Computed values

* substitutional nitrogen impurity (N_O) in amorphous In-Ga-Zn-O of composition In:Ga:Zn = 2:3:1, original local environment of the O site: 1 Ga at 1.91 Å, 2 Zn at 1.95 and 1.98 Å, 1 In at 2.20 Å: HSE06 (relaxed in HSE06) (remark: a learned potential made the glass; not checked against measurements, and a related check on crystals missed; the RPA puts such levels lower in energy; one site in one model; includes a lasting rearrangement of the glass) transition level below conduction band (+1/-1) 1.14 eV
* reaction Al(C2H5)2(Cp)* → Al(C2H5)2* + (Cp)* on Al-terminated θ-CuAl2(001): harmonic transition-state theory on RPBE//rev-vdW-DF2 log10 of the backward rate constant in s⁻¹ (300 °C, per site at unit coverages) 3.7, log10 of the reaction probability per collision from the gas (300 °C) -12.8